Calculated properties

Sn diffusion along the coincidence-site-lattice interface between Cu(111) and Ru(0001), matched at 13:12 surface cells, rotated by 16.1°, Ru strained by -2.7% and -2.7% by DFT (PBEsol) (remark: the same calculation in r2SCAN missed its lab check; an idealized interface) -> migration barrier of the pair of substitutional Sn and a vacancy on Cu sites (along [-101]) 0.98 eV, migration barrier of the pair of substitutional Sn and a vacancy on Cu sites (along [1-21]) 0.98 eV